DFT results

Within rev-vdW-DF2, single Pb atom on freestanding 1H-NbS₂ monolayer with one S vacancy in the top S layer (remark: the same calculation in r2SCAN+rVV10 missed its lab check) is found to have a depth of the deepest binding site below the free-atom energy (positive if bound) of 3.65 eV, a saddle-point energy for passing through, measured from the free-atom limit of 1.54 eV, an E_f at the lowest-energy site (μ_Pb = bulk Pb) of -0.50 eV, a transition-state energy for passing through the sheet, relative to bulk Pb of 4.69 eV, a most favorable site energy, adatom on the perfect sheet as reference of 0.49 eV and an energy relative to an adatom on the pristine sheet at the transition state for passing through of 5.68 eV.